{"compound": "Cu", "space_group": "No. 225", "system": "brittle cleavage along a (100) sheet of Ag solutes occupying Cu lattice sites, silver sheet concentration 3.92/nm², equivalent to 1 in every 4 primitive planar cells, neutral supercell, split at an interlayer distance of 1.79 Å", "method": "r²SCAN+rVV10 on r²SCAN geometries", "remark": "the same calculation in r2SCAN missed its lab check", "change in the relaxed work of separation per Ag atom (its segregation energy from the crystal to the new surface, negative if it embrittles) [eV]": -0.68, "relative change in the relaxed work of separation (from the pure crystal's) [%]": -10.4}